Computed values

HSE06 ΔSCF run on monoclinic HfO2(001) slab supported on non-crystalline SiO2, Hf atom (bonded to 6 O at 2.04 to 2.17 Å; 2.1 Å from the defect's centre; 1.6 Å into the monoclinic HfO2 from the interface) at an O vacancy (charge +2; 0.7 Å into the monoclinic HfO2 from the interface) in a stack (remark: atoms' shifts narrowly missed their lab check; one small model of the interface; the frozen core made Hf's shifts 21% too large in test molecules) finished: core-level Hf 4f binding-energy shift (relative to the mean line inside the monoclinic HfO2 without the defect) = 1.12 eV